Computed values

When Ba$_5$As$_2$OSe (P4/mmm) (on the lattice of Ba5Sb2OSe) is calculated with DFT-r2SCAN, the modulus of rigidity (Hill average) is 19.85 GPa, the isotropic Young's modulus in the Voigt–Reuss–Hill (VRH) scheme is 48.25 GPa, the elastic tensor component C$_{11}$ is 63.42 GPa, the elastic tensor component C$_{12}$ is 9.74 GPa and the elastic tensor component C$_{13}$ is 14.56 GPa.
When Ir$_3$Pt$_4$Cu (P4/mmm) is calculated with MACE-MPA-0 (machine-learned potential), the modulus of rigidity (Hill average) is 105.7 GPa, the isotropic Young's modulus in the Voigt–Reuss–Hill (VRH) scheme is 280.1 GPa, the elastic tensor component C$_{11}$ is 449.2 GPa, the elastic tensor component C$_{12}$ is 174.6 GPa, the elastic tensor component C$_{13}$ is 213.4 GPa and the elastic tensor component C$_{33}$ is 320.0 GPa.